Crystal, Space group, Case, Method, Remark, Highest optical phonon frequency at Γ [cm^-1]
Ge1 Mg2 O6 Sn1, R3, -, SevenNet-0 (machine-learned potential), without LO-TO splitting, 628
CuIn2PS2, I-4m2, -, PBEsol, "doubtful: differences from other cells or methods may come from unequal k-meshes, smearings or other settings; without LO-TO splitting", 329
ordered In0.5Al0.5Sb, P-4m2, -, PBE+D4, without LO-TO splitting, 311
wurtzite CdSe, -, under biaxial strain of +1.6% in the (0001) plane, LDA, without LO-TO splitting, 190
ordered PbSi1.5Ge2.5, I-4m2, -, rev-vdW-DF2, without LO-TO splitting, 356
B1 N1, -, "sheet, under an in-plane biaxial strain of +0.75%", PBEsol, without LO-TO splitting, 1318
Ca1 O2 Zn1, P3m1, -, rigid-ion Morse (force field), without LO-TO splitting, 628
ordered Sc0.5Al0.5N, P4/mmm, "ε_biax = +2.4% in the (100) plane, all other strains zero", PBEsol, without LO-TO splitting, 577